ordered Ge0.3Si0.7 (space group No. 8) | GGA-PBEsol (remark: doubtful: the k-points may have missed a band edge, or a crossing of bands) | calculated widest gap near the Fermi level 0.522 eV | calculated gap between filled and empty levels 0.522 eV [experiment: Ge0.3Si0.7 (alloy, amorphous): optical gap = 1.5 eV (film, hydrogenated amorphous alloy)]
alpha-Al2O3 (space group No. 167), N incorporated on the O sublattice, 1 in 24 | PBE+D3(BJ) (remark: doubtful: it includes the strain energy of another functional's geometry) | substitution energy 5.27 eV
Pb3CdS4 (space group R-3m), (11-20) surface, 10.2 Å film | GGA-PBE | surface energy 0.35 J/m²
ClF5Li6 (space group No. 10), O incorporated on the F sublattice (site 2 of 3), 1 in 10 | SevenNet-0 (machine-learned potential) | substitution energy 3.39 eV